First-principles data

crystal	symmetry	theory	result
InTeI	Pnnm, orthorhombic	a calculation of effective masses (r2SCAN on HSE06+D3's structure, without spin-orbit coupling)	smallest principal effective mass of holes 0.94 mₑ; hole effective mass in the heaviest direction 1.33 mₑ; splitting between the top two valence bands at the VBM 0.10 eV; smallest vertical gap to the next band up among states near the conduction band edge 0.48 eV; smallest separation ΔE_min to the next band for near-edge hole states 0.00 eV
BiSBr	Pnma, orthorhombic	a calculation of effective masses (r2SCAN on HSE06+D3's structure, without spin-orbit coupling)	smallest principal effective mass of holes 0.67 mₑ; hole effective mass in the heaviest direction 1.89 mₑ; splitting between the top two valence bands at the VBM 0.37 eV; smallest vertical gap to the next band up among states near the conduction band edge 0.00 eV; smallest separation ΔE_min to the next band for near-edge hole states 0.03 eV
LiGe2N3	Cmc2_1, orthorhombic	a calculation of effective masses (r2SCAN on HSE06's structure, without spin-orbit coupling)	smallest principal effective mass of holes 1.19 mₑ; hole effective mass in the heaviest direction 5.55 mₑ; splitting between the top two valence bands at the VBM 0.06 eV; min[E_CB2(k) − E_CB1(k)] for k near the CBM (r2SCAN) 1.84 eV; smallest separation ΔE_min to the next band for near-edge hole states 0.00 eV
GaTeCl	Pnnm, orthorhombic	a calculation of effective masses (r2SCAN on HSE06+D3's structure, without spin-orbit coupling)	smallest principal effective mass of holes 0.21 mₑ; hole effective mass in the heaviest direction 2.35 mₑ; splitting between the top two valence bands at the VBM 0.17 eV; smallest vertical gap to the next band up among states near the conduction band edge 0.00 eV; smallest separation ΔE_min to the next band for near-edge hole states 0.00 eV
wurtzite CdO	-	a calculation of effective masses (r2SCAN on HSE06's structure, without spin-orbit coupling)	smallest principal effective mass of holes 1.44 mₑ; hole effective mass in the heaviest direction 2.59 mₑ; splitting between the top two valence bands at the VBM 0.00 eV; smallest vertical gap to the next band up among states near the conduction band edge 4.28 eV; smallest separation ΔE_min to the next band for near-edge hole states 0.00 eV; energy separation between the CBM and the opposite-spin conduction band edge 0.00 eV
ottemannite Sn2S3	Pnma, orthorhombic	a calculation of effective masses (r2SCAN on HSE06+D3's structure, without spin-orbit coupling)	smallest principal effective mass of holes 0.56 mₑ; hole effective mass in the heaviest direction 2.30 mₑ; splitting between the top two valence bands at the VBM 0.27 eV; smallest vertical gap to the next band up among states near the conduction band edge 0.00 eV; smallest separation ΔE_min to the next band for near-edge hole states 0.00 eV; energy separation between the CBM and the opposite-spin conduction band edge 0.00 eV
PdAg2O2	Immm, orthorhombic	a calculation of effective masses (r2SCAN on HSE06's structure, without spin-orbit coupling)	smallest principal effective mass of holes 0.26 mₑ; splitting between the top two valence bands at the VBM 0.50 eV; smallest vertical gap to the next band up among states near the conduction band edge 1.91 eV; smallest separation ΔE_min to the next band for near-edge hole states 0.40 eV; larger of mean m_e* and mean m_h* at the r²SCAN level 0.63 mₑ
Ga2CaN2	P-6m2, hexagonal	a calculation of effective masses (r2SCAN on HSE06's structure, without spin-orbit coupling)	smallest principal effective mass of holes 0.14 mₑ; hole effective mass in the heaviest direction 3.16 mₑ; splitting between the top two valence bands at the VBM 1.35 eV; smallest vertical gap to the next band up among states near the conduction band edge 1.94 eV; smallest separation ΔE_min to the next band for near-edge hole states 1.25 eV